pseudomorphic Si0.5Ge0.5/Si(001), Si atom (bonded to 4 Si at 2.34 to 2.43 Å; 2.3 Å from the defect's centre; 2.0 Å into the Si from the interface) at a Si vacancy (charge -1; spin moment 1 μB; 3.4 Å into the Si from the interface) in a stack by PBEsol ΔSCF on HSE06 geometries (remark: atoms' shifts narrowly missed their lab check; one small model of the interface; atoms move off their sites; the frozen core made Si's shifts 12% too large in test molecules; includes this model's interface dipole) => initial-state part of ΔEB(Si 2p) w.r.t. the mean EB of interior sites in Si0.5Ge0.5 with the defect absent -0.31 eV, final-state contribution to the Si 2p binding-energy shift relative to the mean line inside defect-free Si0.5Ge0.5 -0.04 eV
all-amorphous HfO2-on-SiO2 stack, Si atom (bonded to 1 H at 1.46 Å and 3 O at 1.60 to 1.64 Å; bonded to the added H; 1.0 Å into the amorphous SiO2 from the interface) at interstitial H (charge -1; 2.3 Å into the amorphous SiO2 from the interface) in a stack by PBEsol ΔSCF on HSE06 geometries (remark: atoms' shifts narrowly missed their lab check; one small model of the interface; the frozen core made Si's shifts 12% too large in test molecules) => initial-state Si 2p CLS vs. the mean line of the defect-free a-SiO2 interior -1.26 eV, screening contribution to the Si 2p binding-energy shift with respect to the average inside the a-SiO2 without the defect -0.45 eV